Simulation summary

| Compound | Case | Theory | Remark | Result |
|---|---|---|---|---|
| the aqueous equilibrium [Y(H2O)8]³⁺ + HO2⁻ ⇌ [Y(HO2)(H2O)6]²⁺ + 2 H2O | ligand, in any protonation state: peroxide | ωB97M-V/SMD//B3LYP-D4 with 12 explicit outer waters plus a DLPNO-CCSD(T) correction found without them | the same calculation in ωB97M-V/SMD missed its lab check; the method's mean absolute error on like measurements is 2.3 log units | log10 of the binding constant at 25 °C 7.0 |
| reaction of [Sr(H₂O)₉]²⁺ with C₂H₆O₇P₂²⁻ in water to give [Sr(C₂H₆O₇P₂)(H₂O)₅] and 4 H₂O | ligand, in any protonation state: 1-hydroxyethane-1,1-diphosphonate | ωB97M-V/SMD//B3LYP-D4 with 12 explicit outer waters | this method missed its lab check; the method's mean absolute error on like measurements is 1.8 log units | log10 of the binding constant at 25 °C 1.9; standard Gibbs energy of reaction at 25 °C -10.6 kJ/mol |
| formation of [Hg(NH₃)₄]²⁺ from [Hg(NH₃)₃(H₂O)₂]²⁺ and NH₃ with release of 2 H₂O in aqueous solution | - | r2SCAN-D4/SMD//B3LYP-D4 with 12 explicit outer waters | the same calculation in ωB97M-V/SMD missed its lab check; the method's mean absolute error on like measurements is 1.9 log units | log10 of the binding constant at 25 °C 0.4 |
| [Ni(H₂O)₆]^2+ + C₂H₃N₃ <=> [Ni(C₂H₃N₃)(H₂O)₅]^2+ + H₂O (aqueous) | ligand, in any protonation state: 1,2,4-triazole | ωB97M-V/SMD//B3LYP-D4 with no outer waters | this method missed its lab check; the method's mean absolute error on like measurements is 8.1 log units | log10 of the binding constant at 25 °C 1.6; standard Gibbs energy of reaction at 25 °C -9.4 kJ/mol |
| reaction [CeF₂(H₂O)₆]⁺ + F⁻ ⇌ [CeF₃(H₂O)₃] + 3 H₂O in aqueous solution | - | r2SCAN-D4/SMD//B3LYP-D4 with no outer waters | the same calculation in ωB97M-V/SMD missed its lab check; the method's mean absolute error on like measurements is 8.8 log units; Ce's f orbital was held fixed, which can move it by several kJ/mol | log10 of the binding constant at 25 °C 14.5 |
| reaction [Zn(H₂O)₆]²⁺ + C₄H₄O₄²⁻ ⇌ [Zn(C₄H₄O₄)(H₂O)₅] + H₂O in aqueous solution | ligand, in any protonation state: succinate | ωB97M-V/C-PCM//B3LYP-D4 with no outer waters | the same calculation in ωB97M-V/SMD missed its lab check | log10 of the binding constant at 25 °C 18.5 |
| aqueous complexation reaction [SnF(H₂O)₅]³⁺ + F⁻ = [SnF₂(H₂O)₄]²⁺ + H₂O | - | PBE0-D3(BJ)/SMD//B3LYP-D4 with no outer waters | the same calculation in ωB97M-V/SMD missed its lab check; the method's mean absolute error on like measurements is 8.8 log units | log10 of the binding constant at 25 °C 29.2 |
| formation of [Ga(S₂O₃)(H₂O)₅]⁺ and H₂O from [Ga(H₂O)₆]³⁺ and S₂O₃²⁻ in aqueous solution | ligand, in any protonation state: thiosulfate | ωB97M-V/SMD//B3LYP-D4 with 12 explicit outer waters plus a DLPNO-CCSD(T) correction found without them | the same calculation in ωB97M-V/SMD missed its lab check; the method's mean absolute error on like measurements is 2.3 log units | log10 of the binding constant at 25 °C 1.9 |
| [Co(H₂O)₆]^2+ + CH₄N₂S <=> [Co(CH₄N₂S)(H₂O)₅]^2+ + H₂O (aqueous) | ligand, in any protonation state: thiourea | ωB97M-V/C-PCM//B3LYP-D4 with no outer waters | the same calculation in ωB97M-V/SMD missed its lab check | log10 of the binding constant at 25 °C -0.3 |
| the aqueous equilibrium [Ce(H2O)8]³⁺ + C2O4²⁻ ⇌ [Ce(C2O4)(H2O)6]⁺ + 2 H2O | ligand, in any protonation state: oxalate | PBE0-D3(BJ)/SMD//B3LYP-D4 with no outer waters | the same calculation in ωB97M-V/SMD missed its lab check; the method's mean absolute error on like measurements is 8.8 log units | log10 of the binding constant at 25 °C 14.2 |
| reaction [Fe(C₂H₃O₂)(H₂O)₅]²⁺ + C₂H₃O₂⁻ ⇌ [Fe(C₂H₃O₂)₂(H₂O)₄]⁺ + H₂O in aqueous solution | ligand, in any protonation state: acetate | PBE0-D3(BJ)/SMD//B3LYP-D4 with no outer waters | the same calculation in ωB97M-V/SMD missed its lab check; the method's mean absolute error on like measurements is 8.8 log units | log10 of the binding constant at 25 °C 12.1 |
| reaction [Ni(H₂O)₆]²⁺ + SO₄²⁻ ⇌ [Ni(SO₄)(H₂O)₅] + H₂O in aqueous solution | ligand, in any protonation state: sulfate | r2SCAN-D4/SMD//B3LYP-D4 with 12 explicit outer waters | the same calculation in ωB97M-V/SMD missed its lab check; the method's mean absolute error on like measurements is 1.9 log units | log10 of the binding constant at 25 °C 5.0 |